At the r²SCAN level, AgZn₂GaSe₄ (space group I-42m) shows a ΔE_hull of 9 meV per atom, an energy of cohesion of 3.03 eV atom⁻¹ and a D_calc of 5.45 g cm⁻³.
According to r²SCAN, Sc4SeS5 (space group C2/m) has a ΔE_hull of 95 meV per atom, an energy of cohesion of 5.41 eV atom⁻¹ and a D_calc of 3.14 g cm⁻³.